According to LDA, the neutral Va_P defect (4-fold site) in calcium scandium platinum phosphide (Ca₂ScPt₇P₃) (I4̄m2, #119) (26-atom cell) has a density of electronic states g(E) within roughly 0.4 eV on either side of the Fermi level of 0.402 states/eV per atom.

At the vdW-DF-C09 level, Fe substituting for Ni in PtNiCu2 (I4/mmm) (1 in 8) shows a density of electronic states g(E) within roughly 0.4 eV on either side of the Fermi level of 1.200 states/eV per atom, a spin polarization around the Fermi energy of -13.79 %, a net spin magnetic moment per cell of 4.89 μ_B and a largest local spin magnetic moment μ_spin of 3.024 μ_B.

According to HSE, the neutral Va_Ti defect (site 4 of 4) in hafnium titanium germanide (HfTi₉Ge₆) (P312, #149) (32-atom cell) has a density of electronic states g(E) within roughly 0.4 eV on either side of the Fermi level of 0.444 states/eV per atom.

According to HISS, a neutral H interstitial in Sc4Sb3Se (Cmmm) (32-atom cell) has a density of electronic states g(E) within roughly 0.4 eV on either side of the Fermi level of 0.214 states/eV per atom.